First-principles data

magnesium monoxide, sodium dopant on a magnesium site neighboring a boron dopant on a magnesium site, defect charge of 0 by r2SCAN (remark: such values missed their lab check, which had only other elements) -> initial-state Mg 2p binding-energy shift from the perfect crystal (mean over 2 atoms 2.5 Å from the defect's centre) 0.41 eV, initial-state Mg 2p binding-energy shift from the perfect crystal (one atom 3.8 Å from the defect's centre) -0.05 eV, initial-state Mg 2p binding-energy shift from the perfect crystal (one atom 4.1 Å from the defect's centre) 0.02 eV, initial-state Mg 2p binding-energy shift from the perfect crystal (one atom 4.5 Å from the defect's centre) 0.46 eV